Simulation summary

Calculations on adsorbed atomic F on the (100) surface of Cu [#225] (stepped (9 $\bar{1}$ 1) surface without reconstruction, 11.4 Å terraces, step edges parallel to [011], one F for every 7.6 Å of step, at the terrace center and 2-fold coordinated by terrace Cu) with PBEsol yield a height relative to the unrelaxed terrace of 1.48 angstrom and a nearest F–Cu separation of 1.95 angstrom.